Task: estimate the rev-vdW-DF2 result for MoI adsorbed on the Mo (111) facet.
Answer: shortest bond from adsorbate Mo to surface Mo 2.41 Å, shortest bond from adsorbate I to surface Mo 2.88 Å and Mo-I bond length within the adsorbate 3.01 Å

Q: What does rev-vdW-DF2 give for the Mo₂N(001) slab (β phase, Mo/N termination) with Mo(NH₂)Cl₅ adsorbed?
A: The shortest bond from adsorbate Mo to surface Mo is 3.46 Å, the shortest bond from adsorbate Cl to surface Mo is 2.40 Å, the shortest bond from adsorbate N to surface Mo is 2.11 Å, the longest Mo-Cl bond length within the adsorbate is 2.59 Å, the Mo-N bond length within the adsorbate is 2.15 Å and the N-H bond length within the adsorbate is 1.03 Å.